DFT (r2SCAN) predicts that gold(I) fluoride (Cmcm) has a calculated density of 11.76 g/cm³, an energy of cohesion of 2.83 eV per atom and a density of states at the Fermi level of 0.264 per eV per atom.
DFT (r2SCAN) predicts that TaNb$_{2}$C$_{3}$ (R3m) has a calculated density of 9.97 g/cm³, an energy above the lowest-energy combination of other phases of 9 meV/atom, an energy of cohesion of 7.94 eV per atom and a density of states at the Fermi level of 0.21 per eV per atom.
DFT (r2SCAN) gives AlHf$_{3}$N$_{5}$ (Cm) a calculated density of 9.64 g/cm³, an energy above the lowest-energy combination of other phases of 133 meV/atom and an energy of cohesion of 6.87 eV per atom.
DFT (r2SCAN) predicts that Cu$_{2}$Zn$_{3}$O$_{4}$ (Pc) has a calculated density of 6.01 g/cm³, an energy above the lowest-energy combination of other phases of 40 meV/atom, an energy of cohesion of 3.84 eV per atom and a density of states at the Fermi level of 0.01 per eV per atom.